crystal, space group, case, method, remark, surface energy [J/m²], lab value
Hf5C2N3 (1 1 0), "I4/mmm, #139", 6.8 Å thick layer, DFT (PBEsol), -, 1.79, -
rock-salt tin(II) selenide (0 0 1), "Fm-3m, #225", 6.0 Å thick layer, SCAN, -, 0.11, -
NbW2CrP2 (1 1 0), "P4mm, #99", 4.5 Å thick layer, DFT (PBE), doubtful, 1.70, -
tetragonal tungsten disilicide (0 0 1), "I4/mmm, #139", 11.8 Å thick layer, DFT (PBE), -, 2.49, -
HfMoCN (11-20), "P3m1, #156", 7.4 Å thick layer, r2SCAN meta-GGA, -, 2.75, -
PdSe2, Pa-3, "(010) surface, 12.5 Å film", DFT (PBEsol), doubtful: it includes the strain energy of another functional's geometry, 0.47, -
ZnAl2, P-3m1, "(10-10) surface, 12.1 Å film", PBE+D3, doubtful: it includes the strain energy of another functional's geometry, 1.19, -
m-zirconium oxide (0 1 0), -, 5.2 Å thick layer, SevenNet-l3i5 (machine-learned potential), -, 1.97, "ZrO2 (monoclinic, P21/c): mean surface energy = 2.9 J/m² (surface enthalpy, hydrated surface, averaged over facets, calorimetry on nanoparticles)"
CuPt-type In0.5Ga0.5As (11-20), -, 4.2 Å thick layer, PBEsol+D3, doubtful: it includes the strain energy of another functional's geometry, 0.61, -
Si2CGe, R3m, "(11-20) surface, 10.0 Å film", DFT (PBEsol), -, 0.55, -
rhombohedral antimony (11-20), "R-3m, #166", 10.8 Å thick layer, PET-MAD-S 1.6 (machine-learned potential), -, 0.63, -
ordered Hg0.5Zn0.5Se0.5Te0.5 (11-20), "R3m, #160", 8.6 Å thick layer, PBE+D3, doubtful: it includes the strain energy of another functional's geometry, 0.34, -